Computed values

Calculations on Ta replacing Hf complexed with In replacing Hf in baddeleyite-type HfO2 (in the q = 0 charge state) with r²SCAN yield an O Bader charge (one atom, 1.2 Å from the defect center) of -1.25 e, an O Bader charge (one atom, 1.3 Å from the defect center) of -1.24 e, an O Bader charge (one atom, 2.4 Å from the defect center) of -1.25 e, a Bader charge of one O atom 2.6 Å from the defect center (lower value of the 2 types at that distance) of -1.34 e, a Bader charge of one O atom 2.6 Å from the defect center (higher value of the 2 types at that distance) of -1.28 e and an O Bader charge (one atom, 2.7 Å from the defect center) of -1.33 e.
With r²SCAN on r²SCAN+rVV10 geometries, we obtain for a surface O atom (bonded to H and Si; donating an H bond to Br; 1.3 Å below the adsorbate-free surface's top heavy atom) beside reacted HBr (split into CH3Br (with CH3 from the slab, with no bond to the surface) and H (on O)) on (101) surface of α-cristobalite SiO2 with OCH3 at a coverage of 4.9 nm⁻² (coverage = 0.61/nm2) (remark: other products may be lower) a ground-state QTAIM charge of O of -1.47 e and an O Bader charge (core-hole state, incl. hole charge) of -0.85 e.